First-principles data

chalcopyrite zinc tin arsenide / r2SCAN / hole Fröhlich mass 0.34 m₀ / electron Fröhlich mass 0.029 m₀
CuY3GeSe7 (P63, No. 173) / r2SCAN / hole Fröhlich mass 0.89 m₀ / electron Fröhlich mass 0.48 m₀
β-zirconium oxide phosphate / r2SCAN / hole Fröhlich mass 4.3 m₀ / electron Fröhlich mass 2.7 m₀
AlSr3O4F (I4/mcm, No. 140) / r2SCAN / hole Fröhlich mass 2.3 m₀ / electron Fröhlich mass 0.42 m₀
high-temperature clinoenstatite (magnesium metasilicate) (C2/c, No. 15) / r2SCAN / hole Fröhlich mass 4.3 m₀ / electron Fröhlich mass 0.45 m₀
Ba3TeSe2 (Immm, No. 71) / r2SCAN / hole Fröhlich mass 0.63 m₀ / electron Fröhlich mass 0.45 m₀
zinc-blende CdSe (F-43m) / r2SCAN / hole Fröhlich mass 0.66 m₀ / electron Fröhlich mass 0.095 m₀
beta-aluminum titanate (Cmcm, No. 63) / r2SCAN / hole Fröhlich mass 1.2 m₀ / electron Fröhlich mass 3.0 m₀
AuP (Imma) / r2SCAN / hole Fröhlich mass 0.52 m₀ / electron Fröhlich mass 0.23 m₀
Mg2OS (Pmmn, No. 59) / r2SCAN / hole Fröhlich mass 1.7 m₀ / electron Fröhlich mass 0.55 m₀
WY6O12 (R-3, No. 148) / r2SCAN / hole Fröhlich mass 3.7 m₀ / electron Fröhlich mass 9.2 m₀
NiBaO2 (Cmcm, No. 63) / r2SCAN / hole Fröhlich mass 2.2 m₀ / electron Fröhlich mass 1.6 m₀